Q: What does vdW-DF-cx give for cubic PtAg3 [No. 221]?
A: The Poisson's ratio (Hill average) is 0.372, the longitudinal speed of sound in a polycrystal is 3.874 km/s, the transverse speed of sound in a polycrystal is 1.746 km/s and the elastic Debye temperature is 230.6 K.

Q: What does LDA give for tetragonal CsBaBi [No. 129] (at 3 GPa)?
A: The volume is 42.3 Å³/atom.

Q: What does r2SCANh give for rhombohedral AgYPo2 [No. 166]?
A: The calculated band gap is 1.43 eV.

Q: What does PET-OMat-S (machine-learned potential) give for monoclinic Ti2SiGe [No. 12]?
A: The energy of formation is -0.51 eV/atom.